First-principles data

| Formula | Symmetry | Case | Functional | Remark | Result |
|---|---|---|---|---|---|
| tetragonal ZnRuZr2(1 1 0) surface | No. 123 | 11.5 Å thick film | DFT-HSE06 | - | density of states within about 0.2 eV of the Fermi level 0.410 states/eV per atom |
| Fe4PtNi | - | (110) film, about 8 Å thick (on the ordered crystal's own axes), with Ru for the outermost Fe | WC | - | density of states within about 0.2 eV of the Fermi level 1.275 states/eV per atom; spin polarisation near the Fermi level -9.74 %; largest spin moment on one atom 2.456 μB |
| CdBa | - | slab cut parallel to the (110) plane, ~9 Å thick, outermost Ba replaced by Ca | DFT-PBEsol | - | density of states within about 0.2 eV of the Fermi level 0.859 states/eV per atom |
| HfTiN | P3m1 | (11-20) surface, 12.4 Å film | DFT-r2SCAN | - | density of states within about 0.2 eV of the Fermi level 0.666 states/eV per atom |
| tetragonal AgAuLaGe2(1 0 0) surface | No. 119 | 8.7 Å thick film | HISS | - | density of states within about 0.2 eV of the Fermi level 0.396 states/eV per atom |
| tetragonal MnV2Ti2 | No. 139 | - | WC | - | density of states within about 0.2 eV of the Fermi level 1.202 states/eV per atom |
| hexagonal AlMn3Nb2(10-10) surface | No. 194 | 8.3 Å thick film | DFT-HSE06 | - | density of states within about 0.2 eV of the Fermi level 0.600 states/eV per atom; spin polarisation near the Fermi level -12.55 %; largest spin moment on one atom 4.027 μB |
| tetragonal TaCaGe(1 0 1) surface | No. 129 | 3.6 Å thick film | DFT-PBEsol | - | density of states within about 0.2 eV of the Fermi level 0.993 states/eV per atom |
| trigonal Pt3GeBi5(10-10) surface | No. 157 | 22.7 Å thick film | DFT-HSE06 | - | density of states within about 0.2 eV of the Fermi level 0.349 states/eV per atom |
| tetragonal Ir5W4Ta(1 1 0) surface | No. 123 | 3.9 Å thick film | DFT-r2SCAN | - | density of states within about 0.2 eV of the Fermi level 0.871 states/eV per atom |
| Y3Cu2 | Cmmm | (110) surface, 8.5 Å film | DFT-PBEsol | - | density of states within about 0.2 eV of the Fermi level 1.069 states/eV per atom |
| tetragonal HgSb2(1 1 0) surface | No. 141 | 10.3 Å thick film | DFT-HSE06 | doubtful | density of states within about 0.2 eV of the Fermi level 0.308 states/eV per atom |
| IrPd2Te6 | P-31m | (10-10) surface, 12.3 Å film | HISS | - | density of states within about 0.2 eV of the Fermi level 0.350 states/eV per atom |
| Pd6SnTe2 | I4mm | (100) surface, 4.0 Å film | DFT-PBEsol | - | density of states within about 0.2 eV of the Fermi level 0.620 states/eV per atom |
| monoclinic HgCd5O6(0 1 0) surface | No. 12 | 10.0 Å thick film | DFT-r2SCAN | - | density of states within about 0.2 eV of the Fermi level 0.186 states/eV per atom |
| cubic Ni2As(1 1 1) surface | No. 225 | 9.3 Å thick film | DFT-HSE06 | - | density of states within about 0.2 eV of the Fermi level 0.612 states/eV per atom |
| HfCuSi2 | P4/nmm | (100) surface, 9.1 Å film | r2SCAN+SOC | - | density of states within about 0.2 eV of the Fermi level 0.457 states/eV per atom |
| tetragonal Pt2Th(1 0 0) surface | No. 139 | 4.1 Å thick film | DFT-r2SCAN | doubtful | density of states within about 0.2 eV of the Fermi level 0.262 states/eV per atom |
| YMg2As2 | - | slab cut parallel to the (11-20) plane, thickness t ≈ 11 Å (ordered-cell indices), Cd substitution at the outermost Mg sites | DFT-PBEsol | - | density of states within about 0.2 eV of the Fermi level 0.308 states/eV per atom |
| monoclinic ZnAuPd3(0 0 1) surface | No. 15 | 9.0 Å thick film | DFT-PBEsol | - | density of states within about 0.2 eV of the Fermi level 0.576 states/eV per atom |
| monoclinic Ni3PdCo(0 1 0) surface | No. 8 | 6.4 Å thick film | DFT-HSE06 | doubtful: the cells may be in different spin or electronic states, so their differences needn't come from the stated change | density of states within about 0.2 eV of the Fermi level 0.265 states/eV per atom; spin polarisation near the Fermi level -6.75 %; largest spin moment on one atom 2.436 μB |
| platinum silicide | - | slab cut parallel to the (101) plane, ~8 Å thick, outermost Pt replaced by Ni | optB86b-vdW | - | density of states within about 0.2 eV of the Fermi level 0.317 states/eV per atom |
| Rh5Ni | - | (110) film, about 8 Å thick ({100} on the underlying cubic axes), with Co for the outermost Ni | DFT-PBEsol | - | density of states within about 0.2 eV of the Fermi level 1.839 states/eV per atom; spin polarisation near the Fermi level -7.27 %; largest spin moment on one atom 1.884 μB |
| rhombohedral GaTi2C(11-20) surface | No. 160 | 9.1 Å thick film | SOGGA | - | density of states within about 0.2 eV of the Fermi level 0.723 states/eV per atom |
| tetragonal AlRh3 | No. 139 | - | DFT-HSE06 | - | density of states within about 0.2 eV of the Fermi level 0.373 states/eV per atom; mean Fermi velocity 3.757 10⁵ m/s |
| Ru2Mo | - | slab cut parallel to the (0001) plane, ~13 Å thick, outermost Ru replaced by Ni | HSE12s | - | density of states within about 0.2 eV of the Fermi level 0.594 states/eV per atom |
| tetragonal Nb5Ta3(1 1 0) surface | No. 123 | 6.9 Å thick film | DFT-r2SCAN | doubtful | density of states within about 0.2 eV of the Fermi level 1.132 states/eV per atom |
| orthorhombic Ir6TiMg5(0 0 1) surface | No. 71 | 13.0 Å thick film | DFT-HSE06 | - | density of states within about 0.2 eV of the Fermi level 0.306 states/eV per atom |
| triclinic MnS5F | No. 1 | 2D slab, thickness of 2 layers | DFT (LDA) | - | density of states within about 0.2 eV of the Fermi level 0.311 states/eV per atom; spin polarisation near the Fermi level 21.97 %; largest spin moment on one atom 4.008 μB |
| hexagonal Pd6Ge2S(10-10) surface | No. 189 | 6.0 Å thick film | HSE12s | - | density of states within about 0.2 eV of the Fermi level 0.355 states/eV per atom |
| rhombohedral SnScO2 | No. 166 | - | DFT-r2SCAN | - | density of states within about 0.2 eV of the Fermi level 0.098 states/eV per atom |
| RuCoNi2 | R-3m | (10-10) surface, 6.6 Å film | DFT-HSE06 | - | density of states within about 0.2 eV of the Fermi level 0.368 states/eV per atom; spin polarisation near the Fermi level -27.04 %; largest spin moment on one atom 2.306 μB |